DFT results

| crystal | space group | case | method | density of electronic states g(E) within roughly 0.2 eV on either side of the Fermi level [states/eV per atom] |
|---|---|---|---|---|
| CsNaAu2 | P4/mmm | - | DFT (PBEsol) | 0.088 |
| FeB-type titanium monosilicide(100) surface | - | 13.1-Å-thick slab | r2SCAN meta-GGA | 0.480 |
| WMo2(100) surface | Fmmm, #69 | 6.3-Å-thick slab | DFT (PBEsol) | 1.248 |
| β-zirconium monosilicide(110) surface | - | 7.0-Å-thick slab | DFT (PBEsol) | 0.854 |